First-principles data

CaS3O10 in P2_1/c, #14, C substituting for O (C(O)), Wyck. 4e, frac. coords [0.18, 0.65, 0.35] / r2SCAN with HSE06 band edges (remark: further charges may be stable) / charge-state transition level (+2/+1) referenced to the VBM 0.83 eV / charge-state transition level (+2/+1) under the CBM 6.44 eV / charge-state transition level (+1/0) referenced to the VBM 2.75 eV / charge-state transition level (+1/0) under the CBM 4.53 eV
SrCuSb in P6_3/mmc, #194, (10-10) face, outermost layer Cu (out of CuSb), subsurface Sb (out of CuSb) and 2 Sr / r2SCAN+rVV10 / outward relaxation of surface Cu atoms relative to the slab center -0.40 Å